DFT (PBE) predicts that orthorhombic In6P5As [C222] has an a-axis length of 5.997 Å, a lattice constant b of 17.98 Å, a unit-cell parameter c of 5.997 Å, a mass density of 4.718 g/cm3, an average nearest-neighbour interatomic distance of 2.589 Å and a shortest In–neighbor distance in the first coordination shell of 2.582 Å.